DFT results

## hexagonal Sc3CoAl3Si2 (P-62m)
r²SCAN results
maximum ρλ over the transport axes: 29.4 ×10⁻¹⁶ Ω m²

## orthorhombic V3W3B8 (Pmm2)
r²SCAN results
modulus of hydrostatic compression: 319 GPa

## BaCaNiF6 (P-31c)
r2SCAN+U results
depth of the opposite-spin VBM below the overall VBM: 0.12 eV
spin splitting between the conduction band edges: 0.35 eV

## cubic TbCu4Au (F-43m)
r²SCAN results
remark: 4f levels left out
theoretical E_gap: 0.0 eV

## AcMg2Ag (Cmcm)
r²SCAN results
Bader partial charge averaged over Ac sites: 1.19 e
Bader partial charge averaged over Mg sites: 0.82 e
Bader partial charge averaged over Ag sites: -2.83 e

## tetragonal BaSn2P2 (P42mc)
r2SCAN+rVV10 results
average Bader volume of Ba: 29.7 Å³
average Bader volume of Sn: 26.7 Å³
average Bader volume of P: 32.8 Å³

## monoclinic Cs2Pa2PuTe6 (C2/m)
r2SCAN+rVV10 results
closest Pa–Te contact distance: 3.11 Å
closest Pu–Te contact distance: 3.19 Å
closest Cs–Te contact distance: 3.80 Å

## orthorhombic YbIrSi (Pnma)
r²SCAN results
closest Ir–Si contact distance: 2.45 Å
closest Yb–Si contact distance: 2.92 Å

## Fr2YInCl6 (Fm-3m)
r2SCAN+rVV10 shifted to the HSE06 gap results
static refractive index n(0): 1.78
electronic contribution to the dielectric constant: 3.18
refractive index n (λ = 589 nm): 1.83
Abbe number V_d: 23
lowest photon energy with direct absorption coefficient α_dir ≥ 1 μm⁻¹: 4.05 eV
theoretical E_onset − E_g: 0.05 eV

## tetragonal La2Ni4AuSn3 (P-4m2)
r²SCAN results
400–700 nm absorption cross section per volume of a sphere in water in the small-particle limit: 22 μm²/μm³
700–1350 nm absorption cross section per volume of a sphere in water in the small-particle limit: 6.7 μm²/μm³

## Ba3ReO5Cl2 (Cmcm)
r²SCAN results
Weiss temperature: -8.7 K

## cubic CoSi64 (P-43m)
r²SCAN results
total magnetic moment per atom: 0.0 Bohr magnetons per atom